Simulation summary

crystal, space group, case, functional, "E_opt (lowest bright exciton, band gap from HSE06) [eV]"
Na3HI2, Pnma, gap: HSE06, "the Bethe-Salpeter equation (on r2SCAN's bands, from HSE06's gap)", 3.95
Li3Cu(SO4)2·2H2O, P1, gap: HSE06, "the Bethe-Salpeter equation (on r2SCAN's bands, from HSE06's gap)", 3.77
RbKLi2O2 (rubidium potassium lithium oxide), P4/nmm, gap: HSE06, "the Bethe-Salpeter equation (on r2SCAN's bands, from HSE06's gap)", 3.15
α-PbO2-type GeO2, -, gap: HSE06, "the Bethe-Salpeter equation (on r2SCAN's bands, from HSE06's gap)", 3.70
Te2SO7, Pmn21, gap: HSE06, "the Bethe-Salpeter equation (on r2SCAN's bands, from HSE06's gap)", 4.32
Pb2HfO4 (lead hafnium oxide), P42/mbc, gap: HSE06, "the Bethe-Salpeter equation (on r2SCAN's bands, from HSE06's gap)", 3.19
BeSiO3, Ibam, gap: HSE06, "the Bethe-Salpeter equation (on r2SCAN's bands, from HSE06's gap)", 7.24